DFT results

r²SCAN+D3(BJ)-ATM run on trigonal AsIn4P3(11-20) surface (P3m1), 4.2 Å slab finished: electron affinity = 3.50 eV
HSE06 run on tetragonal GaNi4Pt4(110) surface (I4/mmm), 11.1 Å slab finished: computed band gap = 0.00 eV
r²SCAN+rVV10 run on triclinic Cs3MnO3 (P1), substitutional Rb on the Cs site (5-fold site), 1 of 12 replaced finished: net spin moment of the cell = 0.000 μB, largest spin moment on one atom = 3.169 μB
BEEF-vdW run on orthorhombic CGe3(100) surface (Imm2), 9.3 Å slab finished: work function = 4.84 eV
MACE-MPA-0 (machine-learned potential) run on monoclinic CoFeNi10 (C2/m) finished: transverse speed of sound in a polycrystal = 3.382 km/s, elastic Debye temperature = 505.1 K
r²SCAN run on orthorhombic Ag6BiLa6Sb5 (Cmc21), far configuration finished: shortest distance between the two Bi atoms = 8.960 Å
r²SCAN+rVV10 run on rhombohedral Ag3Mn3Se8V (R-3m), neutral vanadium self-interstitial, cell size N_atoms = 30 finished: density of states within about 0.4 eV of the Fermi level = 0.378 states/eV per atom, spin polarisation near the Fermi level = 96.72 %, net spin moment of the cell = 31 μB, largest spin moment on one atom = 4.095 μB
PBEsol run on trigonal Br6CrLiRb2 (P-3m1) finished: largest spin moment on one atom = 2.858 μB